rVV10 predicts that Ge2MnSe4 (R-3m) (at 3 GPa) has a density of states within about 0.2 eV of the Fermi level of 0.415 states/eV per atom, a spin polarisation near the Fermi level of -35.71 % and a largest spin moment on one atom of 2.818 μB.
BLYP gives Pd$_3$Si$_2$ (R-3m) ((0001) plane strained biaxially by +2.4%) a density of states within about 0.2 eV of the Fermi level of 0.481 states/eV per atom.
HSE12s gives Sc$_2$AuAl$_3$ (Pmm2) a density of states within about 0.2 eV of the Fermi level of 0.476 states/eV per atom.
r2SCAN meta-GGA predicts that Ir$_7$Sn (Fm-3m) has a density of states within about 0.2 eV of the Fermi level of 0.729 states/eV per atom.
HSE06 hybrid DFT gives Ni$_2$As (P4/nmm) a density of states within about 0.2 eV of the Fermi level of 0.577 states/eV per atom.
MS2 predicts that LaGa$_3$Al$_2$ (P-3m1) has a density of states within about 0.2 eV of the Fermi level of 0.279 states/eV per atom.
HSE12 gives Pt2RhZn (Pmm2) a density of states within about 0.2 eV of the Fermi level of 0.556 states/eV per atom and a mean Fermi velocity of 4.919 10⁵ m/s.
DFT (PBEsol) gives PdNiBr$_6$ (R-3) (remark: not the ground state) a density of states within about 0.2 eV of the Fermi level of 0.802 states/eV per atom, a spin polarisation near the Fermi level of 3.57 % and a largest spin moment on one atom of 0.576 μB.